DFT results

With revPBE, we obtain for Si substituting for Ga in ScIn2GaO6 (R3) (1 in 4) (remark: doubtful: it includes the strain energy of another functional's geometry) a substitution energy of -0.6 eV. With WC, we obtain for a two-dimensional structure of IrCoCl<sub>6</sub> an ionization energy of 6.3 eV. With DFT (LDA), we obtain for rhombohedral ordered Ga<sub>0.5</sub>Al<sub>0.5</sub>As<sub>0.75</sub>Sb<sub>0.25</sub> (11-20) (R3m) (8.3 Å film) a calculated smallest direct gap of 1.086 eV. Calculations on monoclinic Ga<sub>2</sub>AsN (Cm) with DFT-PBEsol yield a calculated smallest direct gap of 0.412 eV. Calculations on hexagonal molybdenum mononitride (P6<sub>3</sub>/mmc) with BLYP yield a density of states within about 0.2 eV of the Fermi level of 0.383 states/eV per atom. With PBE+D3(BJ), we obtain for cristobalite-type germanium(IV) oxide (001) (P4<sub>1</sub>2<sub>1</sub>2) (7.3 Å film) an electron affinity of 5.9 eV. Calculations on rhombohedral silver tin diselenide (R-3m) with DFT-PBE yield a lattice constant a of 4.068 Å and a lattice constant c of 19.75 Å. Calculations on the (10-11) surface of LaAl2Pb2 (P-3m1) (3.6 Å film) with DFT-PBE yield a surface energy of 0.6 J/m2. Calculations on a neutral Al-on-In antisite defect (Al<sub>In</sub>) in rhombohedral ordered Al<sub>0.5</sub>In<sub>0.5</sub>N (R3m) (28-atom cell, from the pure elements) with PET-OMAD-S (machine-learned potential) yield a formation energy of -3.2 eV. Calculations on neutral O at an interstitial site (O<sub>i</sub>) in rock-salt zirconium(III) nitride (Fm-3m) (32-atom cell, Zr-rich) with DFT (LDA) (remark: doubtful: it includes the strain energy of another functional's geometry) yield a formation energy of -0.9 eV. Calculations on Se incorporated on the O sublattice (Se<sub>O</sub>) in tetragonal HfSiO (P4/nmm) (1 in 8) with DFT-PBEsol yield a density of states within about 0.4 eV of the Fermi level of 0.238 states/eV per atom. With DFT-PBE, we obtain for wolframite-type scandium orthotantalate (001) (5.1 Å film) an electron affinity of 3.9 eV. With HSE06@PBE, we obtain for orthorhombic ordered Sn<sub>0.25</sub>Si<sub>0.75</sub> (100) (Pmn2<sub>1</sub>) (8.1 Å film, hydrogen-capped) an ionization energy of 5.0 eV. With DFT-PBE, we obtain for orthorhombic In<sub>3</sub>NPAs (100) (Imm2) (4.0 Å film) an ionization energy of 4.6 eV. Calculations on a two-dimensional structure of rhombohedral BiSnSbTe<sub>4</sub> (R3m) (1 layer) with WC (remark: doubtful) yield an electron affinity of 4.3 eV. Calculations on the (11-20) surface of NaLaO2 (R-3m) (5.4 Å film) with PBE+D3(BJ) yield a surface energy of 1.5 J/m2. Calculations on rock-salt carborundum (001) (Fm-3m) (16.2 Å film) with PET-OMat-S (machine-learned potential) yield a surface energy of 1.2 J/m2. In experiments on SiC (hexagonal, P63mc), the mean surface energy is 3 J/m². With DFT-PBEsol, we obtain for orthorhombic silicon(IV) oxide (100) (Pna2<sub>1</sub>) (5.1 Å film) an ionization energy of 8.4 eV. Experiment gives SiO2 (amorphous) an ionisation energy of 9.4 eV. With RPBE, we obtain for orthorhombic ordered Zr<sub>0.5</sub>Ti<sub>0.5</sub>O<sub>2</sub> (110) (Pmc2<sub>1</sub>) (10.8 Å film) an electron affinity of 4.2 eV. With DFT-PBE, we obtain for trigonal ordered Ga<sub>0.5</sub>Al<sub>0.5</sub>N (11-20) (P3m1) (9.4 Å film) (remark: doubtful: it includes the strain energy of another functional's geometry) a surface energy of 2.0 J/m2. With DFT (LDA), we obtain for a sheet of InGaSSe (P3m1) (2 layers) an electron affinity of 5.0 eV. Calculations on rock-salt titanium(III) nitride (110) (10.4 Å film) with DFT-PBEsol yield a work function of 3.2 eV. In experiments on TiN (Fm-3m), the work function is 4.7 eV. Calculations on Be substituting for Ga (next to 3 As and 1 P) in Ga3PAs2 (P3m1) (1 in 12) with vdW-DF yield a calculated widest gap near the Fermi level of 0.879 eV and a calculated gap between filled and empty levels of 0.000 eV. With HSE06@PBE, we obtain for hexagonal ordered CdS<sub>0.5</sub>Se<sub>0.5</sub> (10-10) (P6<sub>3</sub>mc) (11.0 Å film) a calculated band gap of 1.6 eV.